{"compound": "MgPtMnO4", "space_group": "Imma", "system": "spins ferromagnetic", "method": "GGA-PBEsol", "net magnetic moment μ [Bohr magnetons per atom]": 0.43}
{"compound": "Mo₃VS₈", "space_group": "Pmm2", "system": "+1% equibiaxial strain in (010)", "method": "PBE+D3(BJ)", "DOS near EF (about ±0.4 eV) [states/eV per atom]": 0.240, "ΔE vs. the undeformed cell [meV per atom]": 2.876, "average in-plane stress (tensile positive) [GPa]": 2.632}
{"compound": "Rb₂InFeO₄", "space_group": "P2₁/m", "method": "r2SCAN meta-GGA", "maximum site-projected spin moment [Bohr magnetons]": 3.930}
{"compound": "GaAlN₂", "space_group": "P-6m2", "method": "DFT-LDA", "density [g/cc]": 5.093, "mean distance to the closest neighbouring atom [Å]": 1.892, "lattice parameter a [Å]": 3.277, "cell length c [Å]": 4.373, "⟨dNN⟩ (Ga site, 5-fold coordination) [Å]": 2.010}
{"compound": "TaVO5", "space_group": "I4mm", "method": "r2SCAN meta-GGA", "enthalpy of formation [eV/atom]": -2.56}
{"compound": "Ti₂Ta₂Al₅Ni", "space_group": "P4mm", "method": "PET-OMat-S (machine-learned potential)", "Voigt–Reuss–Hill shear modulus [GPa]": 71.49, "VRH Young's modulus [GPa]": 182.0, "c11 [GPa]": 248.9, "c12 [GPa]": 52.53, "c13 [GPa]": 107.4, "c33 [GPa]": 171.3}
{"compound": "Tl6NI3", "space_group": "Fm-3m", "method": "optB88-vdW", "remark": "doubtful: it includes the strain energy of another functional's geometry", "enthalpy of formation [eV/atom]": -0.09}
{"compound": "tetragonal WSi2", "space_group": "I4/mmm", "system": "-1.5% uniaxial strain along [100]", "method": "rSCAN", "DOS near EF (about ±0.2 eV) [states/eV per atom]": 0.071, "ΔE vs. the undeformed cell [meV per atom]": 3.885, "σ_uniaxial (tensile > 0) [GPa]": -6.364}
{"compound": "PbSi3Ge4", "space_group": "P3m1", "method": "GGA-PBEsol", "DOS near EF (about ±0.2 eV) [states/eV per atom]": 0.141}
{"compound": "GeSi3", "space_group": "Imm2", "system": "+1% biaxial strain in the (010) plane", "method": "Tersoff (force field)", "V/N [Å³ per atom]": 21.0}
{"compound": "AgScBi₂O₇", "space_group": "I-4m2", "system": "under an applied pressure of 2.5 GPa", "method": "AM05", "V/N [Å³ per atom]": 15.2}
{"compound": "InAl₂As₃", "space_group": "I-4m2", "method": "GGA-PBEsol", "wavenumber of the lowest-lying optical phonon at the Brillouin zone centre (negative if imaginary) [1/cm]": 60.18}